Simulation summary

* HfZrTiS6 (Cm, #8), -1.2% [010] uniaxial strain: rVV10 (remark: without LO-TO splitting) highest zone-center phonon 336 cm⁻¹
* LiNbO3-type ZnGeO3 (R3c, #161), -1% [11-20] uniaxial strain: PET-OMAD-S (machine-learned potential) energy relative to the unstrained cell 0.872 meV/atom, uniaxial stress, positive in tension -2.969 GPa
* MgYCuGa (F-43m, #216): DFT-HSE06 volume 19.3 Å³ per atom
* Sc2HfN2 (R-3m): DFT-PBEsol elastic constant C33 268.7 GPa, elastic constant C44 14.29 GPa, Drude plasma energy (mean over directions) 2.645 eV, Drude plasma energy (along c) 1.911 eV, resistivity times mean free path, ρλ (mean over directions) 24.32 10⁻¹⁶ Ω m², resistivity times mean free path, ρλ (in the basal plane) 19.81 10⁻¹⁶ Ω m²
* Sn4SSe3 (R-3m, #166), -2.4% [1-100] uniaxial strain: DFT-r2SCAN lattice constant a 4.150 Å, lattice constant c 41.68 Å, density 5.872 g/cm³, mean distance to the nearest neighbour 2.951 Å, shortest distance from Sn to its first shell of neighbours 2.895 Å, longest distance from Sn to its first shell of neighbours 3.001 Å
* ScTi (P-6m2, #187), (3+3) SL: DFT-PBEsol theoretical band gap 0.00 eV
* VRhSn (F-43m, #216): WC theoretical smallest direct gap 0.776 eV
* GeBi4STe6 (P-3m1, #164): rVV10 elastic constant C13 24.39 GPa, elastic constant C33 44.84 GPa, elastic constant C44 25.45 GPa, Poisson's ratio (Hill average) 0.252